At the RPBE level, regular Si-O bond near the a-HfO₂/a-SiO₂ interface (1.3 Å into the amorphous SiO2 from interface 1, total charge 0, reaction: among the atoms of Si-O + NH3, a step that breaks Hf-O, Hf-O, Si-O, Si-N and N-H and forms Si-N and O-H) (remark: one path at one site in one model; may include a change elsewhere in the stack; not checked against measurements) shows a reaction energy, ΔE of 0.42 eV.

At the r²SCAN level, a Ge dangling bond (backed by two Si and one Ge) near the interface of SiO2 on relaxed Si0.75Ge0.25(001) (0.9 Å into the Si0.75Ge0.25 from interface 1, total charge 0, reaction: Ge• + HCl → Ge-Cl + H) (remark: one path at one site in one model; the released atom ends up bonded, not free; an end point may not be fully relaxed; the path dips below its start; the path dips below its end; the products have a lower arrangement; not checked against measurements) shows a reaction energy, ΔE of -0.27 eV.